α-cristobalite SiO2(101) with 4.9 single Si-OH groups per nm², reaction O-MoCl4* + HCOOH → O-MoCl3(O2CH)* + HCl (co-reactant's ligand exchange; following O-H* + MoCl5 → O-MoCl4* + HCl; the grafted Mo is bonded to one O of the surface), 1.63 nm² surface cell by r2SCAN+rVV10 => interatomic distance of the newly created Mo-O bond in the reaction product 2.09 Å